Calculated properties

[LAK] WAlCO (P3m1): volume = 11.9 Å³/atom
[PET-MAD-S 1.6 (machine-learned potential)] Al₃P₂N (Imm2): energy of formation = -0.85 eV/atom
[PET-OMAD-S (machine-learned potential)] AlCu₂Ti (P4mm) (remark: without LO-TO splitting): top optical phonon = 300 cm-1
[GFN1-xTB (tight binding)] Al₃P₂As (P3m1): lowest optical phonon at the zone centre (negative if imaginary) = 60.49 cm⁻¹